Computed values

O vacancy with added F near the interface of nitrided SiO2 on the polar faces of 4H-SiC, nitrided a-SiO2 on 4H-SiC(000-1), C face, interface 2, 0.6 Å into the SiO2
functional: HSE06
remark: one site in one model; its depth differs with its charge; this method missed its lab check
Fermi contact term of the C-13 hyperfine interaction on the highest-spin-density atom, charge state 0: 105.9 MHz

V_Si near the Al2O3/4H-SiC(0001) interface, Al2O3 on carbon-face (000-1) 4H-SiC, site in the SiC 4.0 Å away from interface 2, with 4 nearest-neighbour C
functional: HSE06
remark: one site in one model; the defect moves or rebonds away from this site; involves a charge that breaks a bond of the interface's own; this method missed its lab check
Fermi contact term of the C-13 hyperfine interaction on the highest-spin-density atom, charge state -3: 127.3 MHz